Simulation summary

(0001) alpha-Co surface (P63/mmc, No. 194), 6.0 Å film by LDA => E_surf 2.82 J m-2; vs measured: Co (β (HCP), P63/mmc): mean surface energy 2.1 J/m²
(110) FeTi4 surface (I4/m, No. 87), 15.0 Å film by LDA (remark: doubtful: it includes the strain energy of another functional's geometry) => E_surf 2.02 J m-2
(11-20) AuBa2P surface (R-3m, No. 166), 4.6 Å film by r²SCAN => E_surf 0.53 J m-2
(0001) CoMn3 surface (P63/mmc, No. 194), 5.8 Å film by GGA-PBEsol (remark: doubtful) => E_surf 3.30 J m-2
(10-10) Ag3Ca2Mg surface (P-3m1, No. 164), 8.7 Å film by GGA-PBEsol => E_surf 0.80 J m-2
Sr2Mg6Sn3 (P-62m), (10-10) surface, 7.5 Å film by HSE (remark: doubtful: it includes the strain energy of another functional's geometry) => E_surf 0.63 J m-2
(100) Ni8Pt surface (I4/mmm, No. 139), 11.2 Å film by SevenNet-l3i5 (machine-learned potential) => E_surf 2.37 J m-2
(110) Cu4Mo surface (I4/mmm, No. 139), 7.2 Å film by HSE (remark: doubtful: it includes the strain energy of another functional's geometry) => E_surf 1.81 J m-2
(101) B2Mo2V surface (P4/mbm, No. 127), 6.9 Å film by r²SCAN => E_surf 3.69 J m-2
Rb2CuAuCl6 (I4/mmm), (100) surface, 3.5 Å film by PET-OMat-S (machine-learned potential) => E_surf 0.10 J m-2
(110) Al2IrRu3Ta2 surface (P4mm, No. 99), 10.8 Å film by HSE (remark: doubtful: it includes the strain energy of another functional's geometry) => E_surf 2.19 J m-2
(101) C2NZr6 surface (P42/mnm, No. 136), 9.5 Å film by BEEF-vdW (remark: doubtful: it includes the strain energy of another functional's geometry) => E_surf 2.33 J m-2
(11-20) CdCl6CrTl surface (P312, No. 149), 9.7 Å film by r2SCAN+rVV10 (remark: doubtful: it includes the strain energy of another functional's geometry) => E_surf 0.36 J m-2
BiF3 (Pnma), (100) surface, 6.5 Å film by r2SCAN+D4 => E_surf 0.55 J m-2
(101) Ba8Ca surface (I4/mmm, No. 139), 11.2 Å film by HISS (remark: doubtful: it includes the strain energy of another functional's geometry) => E_surf 0.36 J m-2
(101) Fe3NiPt2 surface (P4/mmm, No. 123), 10.3 Å film by HISS (remark: doubtful: it includes the strain energy of another functional's geometry) => E_surf 1.83 J m-2
(110) Br2Cl4Cs2Hf surface (C2/m, No. 12), 12.7 Å film by LDA (remark: doubtful: it includes the strain energy of another functional's geometry) => E_surf 0.14 J m-2
(001) GaP surface (P42/mnm, No. 136), 5.8 Å film by GGA-PBEsol => E_surf 0.84 J m-2; vs measured: GaP (zinc-blende, F-43m): surface energy 1.9 J/m² ((110) face)
(001) C2Hf2N3Zr3 surface (I4/mmm, No. 139), 11.4 Å film by HSE (remark: doubtful: it includes the strain energy of another functional's geometry) => E_surf 1.36 J m-2
(010) CuGe2P3 surface (Cc, No. 9), 11.3 Å film by GAM (remark: doubtful: it includes the strain energy of another functional's geometry) => E_surf 0.66 J m-2
(010) GeIr6Zn5 surface (Cmmm, No. 65), 19.1 Å film by r²SCAN => E_surf 1.98 J m-2
(11-20) BIr surface (P-6m2, No. 187), 13.6 Å film by r²SCAN => E_surf 2.32 J m-2
(100) Au3KSn3 surface (Pmmn, No. 59), 7.0 Å film by vdW-DF-C09 (remark: doubtful: it includes the strain energy of another functional's geometry) => E_surf 0.81 J m-2
(110) BiCaCu surface (F-43m, No. 216), 4.7 Å film by optB88-vdW (remark: doubtful: it includes the strain energy of another functional's geometry) => E_surf 0.79 J m-2